Computed values

P-type conduction in strontium calcium silicide Sr₅Ca₃Si₄ [Pm, no. 6] was studied in r2SCAN + SOC (remark: The undoped crystal's own electrons and holes change the coefficient by 10 μV/K or more up to 10¹⁸ per cm³ at 600 K and up to 10¹⁹ at 900 K, and the second set's often at heavier doping and lower temperature too. Those values, of which some even have their sign reversed, hang on the gap, and on giving electrons and holes the same relaxation time. r2SCAN usually makes a gap too narrow. HSE06 gives these bands a gap of 0.84 eV), where its maximum S²σ/τ at room temperature equals 13 ×10¹⁰ W/(m K² s), its maximum S²σ/τ at 600 K equals 21 ×10¹⁰ W/(m K² s) and its maximum S²σ/τ at 900 K equals 25 ×10¹⁰ W/(m K² s).
Within r2SCAN + SOC, n-type carriers in Ag₂BaSeSiTe₃ [P1, no. 1] (remark: The undoped crystal's own electrons and holes change the coefficient by 10 μV/K or more up to 10¹⁸ per cm³ at 300 K, up to 10¹⁹ at 600 K and up to 10¹⁹ at 900 K, and the second set's often at heavier doping and lower temperature too. Those values, of which some even have their sign reversed, hang on the gap, and on giving electrons and holes the same relaxation time. r2SCAN usually makes a gap too narrow. HSE06 gives these bands a gap of 0.55 eV) is found to have a maximum S²σ/τ at room temperature of 3.8 ×10¹⁰ W/(m K² s), a maximum S²σ/τ at 600 K of 12 ×10¹⁰ W/(m K² s) and a maximum S²σ/τ at 900 K of 20 ×10¹⁰ W/(m K² s).
Within r2SCAN + SOC, n-type carriers in gold indium tin sulfide AuInSnS₃ [Cmcm, no. 63] (remark: The undoped crystal's own electrons and holes change the coefficient by 10 μV/K or more up to 10¹⁸ per cm³ at 900 K, and the second set's often at heavier doping and lower temperature too. Those values hang on the gap, and on giving electrons and holes the same relaxation time. r2SCAN usually makes a gap too narrow. HSE06 gives these bands a gap of 1.26 eV) is found to have a maximum S²σ/τ at room temperature of 13 ×10¹⁰ W/(m K² s), a maximum S²σ/τ at 600 K of 31 ×10¹⁰ W/(m K² s) and a maximum S²σ/τ at 900 K of 49 ×10¹⁰ W/(m K² s).
Within HSE06 + SOC, n-type carriers in anti-K2NiF4-type As₂Ca₄O is found to have a maximum power factor per unit relaxation time (PF/τ) for Seebeck magnitudes ≥ 100 μV/K at 900 K of 12 ×10¹⁰ W/(m K² s).